Computed values

gaseous VH3⁺, quartet, rearranged, cation of: vanadium trihydride by ωB97X-D3(BJ) -> shortest vanadium–hydrogen distance 1.629 Å